r²SCAN+rVV10 run on 4H-SiC(0001̄) slab whose top C atoms each carry one H, after adsorbing 1.0 HF per nm², reaction HF(g) → HF(surface, split or whole), 0.98 nm² cell (remark: this method missed its lab check on metals; a rebuilt layer, which a real surface needn't reach; on the hexagonally stacked one of this polytype's two terraces) finished: mean reaction energy (from zero up to this coverage) = -0.95 eV
r²SCAN+rVV10 run on Ge(111), with one H on each top Ge atom, after adsorbing 4.8 HCl per nm², reaction HCl(g) → HCl(surface, split or whole), 1.25 nm² cell (remark: this method missed its lab check on metals; a rebuilt layer, which a real surface needn't reach) finished: mean reaction energy (from zero up to this coverage) = -0.27 eV, mean reaction energy (from 3.2 per nm² up to this coverage) = -0.24 eV